DFT results

r2SCAN gives CsCu(SO4)2 in P-1 an electron DOS mass mde of 20 m_0, a CB effective density of states at 300 K of 2.2e+21 cm⁻³, a mh* of 8.8 m_0, a valence band DOS mass of 12 m_0, a VB effective density of states at 300 K of 1.1e+21 cm⁻³ and a ΔE(VB1–VB2) of 0.00 eV.
r2SCAN+rVV10 predicts that Ge1 In2 Te1 in I-42d has an electron DOS mass mde of 0.023 m_0, a CB effective density of states at 300 K of 8.8e+16 cm⁻³, an energy separation to the next conduction band of 1.14 eV, a mh* of 0.37 m_0, a valence band DOS mass of 1.1 m_0 and a VB effective density of states at 300 K of 2.8e+19 cm⁻³.
r2SCAN+rVV10 predicts that Au1 La1 Sn1 Te3 in Cmcm has an electron DOS mass mde of 0.85 m_0, a CB effective density of states at 300 K of 2e+19 cm⁻³, an energy separation to the next conduction band of 0.46 eV, a mh* of 0.37 m_0, a valence band DOS mass of 0.90 m_0 and a VB effective density of states at 300 K of 2.1e+19 cm⁻³.
r2SCAN predicts that Li1 O6 Os1 Pm2 in P21/c has an electron DOS mass mde of 3.9 m_0, a CB effective density of states at 300 K of 1.9e+20 cm⁻³, an energy difference from the first conduction band to the next with the same spin of 0.08 eV, a mh* of 3.0 m_0, a valence band DOS mass of 3.2 m_0 and a VB effective density of states at 300 K of 1.4e+20 cm⁻³.